First-principles data

| crystal | symmetry | system | functional | remark | result |
|---|---|---|---|---|---|
| GaO$_{3}$Sc | Pnma | uniaxial strain ε = -1.5% along [001] | DFT-PBE | - | volume 10.3 Å³ per atom |
| zirconium(IV) sulfide | - | sheet | DFT-PBEsol | without LO-TO splitting | highest zone-center phonon frequency 342 cm⁻¹ |
| Mn$_{2}$O$_{15}$Sr$_{5}$V$_{3}$ | P$\bar{3}$m1 | - | PBE+U | - | formation energy -2.74 eV per atom |
| BeSc2P2S | P-6m2 | - | DFT (r2SCAN) | doubtful: the cell is unstable against strain in DFT | elastic constant C11 100.1 GPa; elastic constant C12 43.53 GPa; elastic constant C13 47.00 GPa; elastic constant C33 197.2 GPa; elastic constant C44 -34.23 GPa |
| rock-salt HfN | Fm-3m | +1.5% biaxial strain in the (001) plane | DFT-PBE | without LO-TO splitting | highest zone-center phonon frequency 493 cm⁻¹ |
| Ga$_{3}$In$_{2}$Sb$_{9}$Sc$_{3}$Y | P31m | - | DFT-PBEsol | - | calculated band gap 0.00 eV |
| CGe$_{4}$Si$_{3}$Sn$_{2}$ | R3m | (0001) in-plane biaxial strain of +1.5% | DFT-PBEsol | - | volume 22.2 Å³ per atom |
| Gd2Rh3Si5 | Ibam | - | PBE+U | - | net magnetic moment 0.00 μB per atom |
| MgW | Cmmm | ε$_{biax}$ = -3% in the (010) plane, all other strains zero | PET-OMat-S (machine-learned potential) | - | lowest optical phonon at the zone centre (negative if imaginary) 110.9 cm⁻¹ |
| Ge$_{2}$Sn | P6/mmm | - | DFT-PBE | - | formation energy 0.25 eV per atom |
| BaMn2P2 | I4/mmm | - | SCAN | - | net magnetic moment 0.68 μB per atom |
| Al$_{5}$N$_{6}$Sc | P3m1 | constrained to the GaAl$_{5}$N$_{6}$ lattice | DFT-PBEsol | - | calculated smallest direct gap 3.172 eV |